With DFT (LDA), we obtain for a 5-layer stack of BN in Ab Bc Ca Bc Ab stacking (stacking order: bottom → top, anions: uppercase) (remark: not checked against measurements; the LDA lacks long-range dispersion) an interlayer binding energy (per interface) of 10.28 meV/Å².
Calculations on a 4-layer stack of MoS2 in AbA BaB AcA CaC stacking (sites lettered from the bottom, anions in capitals) with r2SCAN+rVV10 (remark: not checked against measurements) yield an interlayer binding energy (per interface) of 22.20 meV/Å², an electrostatic potential step (vacuum above minus below) of -56.6 mV and an out-of-plane 2D polarization (positive upward) of -0.501 pC/m.
With r2SCAN+rVV10, we obtain for a bilayer of MoSSe (Se-Mo-S from the bottom) on MoSe2 sliding from AbA BaB to AbA CbC stacking (sites labeled bottom to top, uppercase for anions and lowercase for cations, strained to the same lattice parameter) (remark: not checked against measurements) an interlayer binding energy (in AbA BaB stacking) of 21.75 meV/Å², a sliding barrier (out of AbA BaB stacking) of 25.50 meV per unit cell, a sliding barrier per area (out of AbA BaB stacking) of 2.758 meV/Å², a sliding barrier (out of AbA CbC stacking) of 3.45 meV per unit cell and a peak interlayer shear stress (out of AbA BaB stacking) of 576 MPa.
With optB86b-vdW, we obtain for a parallel bilayer of ZrS2 on H-MoTe2 sliding from AbA BcA to AbA CaB stacking (sites labeled bottom to top, uppercase for anions and lowercase for cations, strained to the same lattice parameter) (remark: not checked against measurements; rough, as the gap is nearly or fully closed; sensitive to the choice of valence shells) an interlayer binding energy (in AbA BcA stacking) of 25.32 meV/Å², a sliding barrier (out of AbA BcA stacking) of 36.65 meV per unit cell, a sliding barrier per area (out of AbA BcA stacking) of 3.300 meV/Å², a sliding barrier (out of AbA CaB stacking) of 2.30 meV per unit cell and a peak interlayer shear stress (out of AbA BcA stacking) of 588 MPa.
Calculations on an antiparallel bilayer of HfSe2 sliding from AbC AcB to AbC BaC stacking (at +2% biaxial strain, sites lettered from the bottom, anions in capitals) with DFT (LDA) (remark: not checked against measurements; the LDA lacks long-range dispersion) yield an interlayer binding energy of 11.00 meV/Å².
Calculations on a bilayer of α-In2Se3-type Ga2Se3 (fourfold side down) on α-In2Se3-type Ga2Se3 (fourfold side up) sliding from AcBbA BcCaB to AcBbA CaAbC stacking (stacking order: bottom → top, anions: uppercase) with DFT (LDA) (remark: not checked against measurements; the LDA lacks long-range dispersion) yield an interlayer binding energy of 9.12 meV/Å².
With rev-vdW-DF2, we obtain for monolayer PtS2 on monolayer HfS2 (parallel, AbC AbC → AbC BcA sliding) (sites labeled bottom to top, uppercase for anions and lowercase for cations, strained to the same lattice parameter) (remark: not checked against measurements; sensitive to the choice of valence shells) an interlayer binding energy (in AbC AbC stacking) of 20.40 meV/Å², a sliding barrier (out of AbC AbC stacking) of 35.07 meV per unit cell, a sliding barrier per area (out of AbC AbC stacking) of 3.160 meV/Å², a sliding barrier (out of AbC BcA stacking) of 5.91 meV per unit cell and a peak interlayer shear stress (out of AbC AbC stacking) of 660 MPa.
With r2SCAN+rVV10, we obtain for a GaS/α-In2Se3 heterostructure (monolayer on polar monolayer) (2×2 on √3×√3 R30°, polar layer lattice-matched by strain and polarized toward GaS, contact on its tetrahedral side) (remark: not checked against measurements) an interlayer binding energy of 11.64 meV/Å², an interlayer spacing between the facing atomic planes of 3.470 Å, an electrostatic potential step (vacuum above minus below) of 1.347 V and an electron transfer from the polar layer to GaS of -0.83 ×10¹² cm⁻².
With rev-vdW-DF2, we obtain for an antiparallel SnSe2 homobilayer switching from AbC AcB to AbC BaC stacking by interlayer sliding (+4% in-plane biaxial strain, sites labeled bottom to top, uppercase for anions and lowercase for cations) (remark: not checked against measurements; sensitive to the choice of valence shells) an interlayer binding energy of 20.03 meV/Å², a sliding barrier of 38.10 meV per unit cell, a sliding barrier per area of 2.761 meV/Å² and a peak interlayer shear stress of 612 MPa.
With DFT (LDA), we obtain for monolayer SnSe2 on monolayer ZrSe2 (parallel, AbC AbC → AbC BcA sliding) (sites labeled bottom to top, uppercase for anions and lowercase for cations, strained to the same lattice parameter) (remark: not checked against measurements; the LDA lacks long-range dispersion) an interlayer binding energy (in AbC AbC stacking) of 14.05 meV/Å².
Calculations on monolayer MoSe2 on a polar monolayer of CuBiP2Se6 (2×2 on 1×1 cells, the polar layer strained to fit, the polar layer's dipole away from MoSe2, which lies on its side without the Cu) with r2SCAN+rVV10 (remark: not checked against measurements) yield an interlayer binding energy of 16.17 meV/Å², an interlayer spacing between the facing atomic planes of 3.430 Å, an electrostatic potential step (vacuum above minus below) of -0.314 V and an electron transfer from the polar layer to MoSe2 of 1.13 ×10¹² cm⁻².
Calculations on a 3-layer stack of H-MoTe2 in AbA BcB CbC stacking (sites lettered from the bottom, anions in capitals) with r2SCAN+rVV10 (remark: not checked against measurements) yield an interlayer binding energy (per interface) of 21.96 meV/Å², an electrostatic potential step (vacuum above minus below) of -52.4 mV and an out-of-plane 2D polarization (positive upward) of -0.464 pC/m.
Calculations on a 4-layer stack of WS2 in AbA CaC AbA BaB stacking (sites lettered from the bottom, anions in capitals) with r2SCAN+rVV10 (remark: not checked against measurements) yield an interlayer binding energy (per interface) of 22.34 meV/Å², an electrostatic potential step (vacuum above minus below) of -0.9 mV and an out-of-plane 2D polarization (positive upward) of -0.008 pC/m.
With rev-vdW-DF2, we obtain for a bilayer of H-WSTe (S-W-Te from the bottom) on MoSe2 sliding from AbA BaB to AbA CbC stacking (sites labeled bottom to top, uppercase for anions and lowercase for cations, strained to the same lattice parameter) (remark: not checked against measurements; sensitive to the choice of valence shells) an interlayer binding energy (in AbA BaB stacking) of 22.42 meV/Å², a sliding barrier (out of AbA BaB stacking) of 20.35 meV per unit cell, a sliding barrier per area (out of AbA BaB stacking) of 2.132 meV/Å², a sliding barrier (out of AbA CbC stacking) of 9.81 meV per unit cell and a peak interlayer shear stress (out of AbA BaB stacking) of 486 MPa.
Calculations on few-layer MoSe2 (N = 4, stacking order AbA BcB CbC AcA) (stacking order: bottom → top, anions: uppercase) with DFT (LDA) (remark: not checked against measurements; the LDA lacks long-range dispersion) yield an interlayer binding energy (per interface) of 13.13 meV/Å².
Calculations on a parallel bilayer of HfS2 sliding from AbC AbC to AbC BcA stacking (stacking order: bottom → top, anions: uppercase) with rev-vdW-DF2 (remark: not checked against measurements; sensitive to the choice of valence shells) yield an interlayer binding energy (in AbC AbC stacking) of 19.09 meV/Å², a sliding barrier (out of AbC AbC stacking) of 29.06 meV per unit cell, a sliding barrier per area (out of AbC AbC stacking) of 2.565 meV/Å², a sliding barrier (out of AbC BcA stacking) of 2.90 meV per unit cell and a peak interlayer shear stress (out of AbC AbC stacking) of 482 MPa.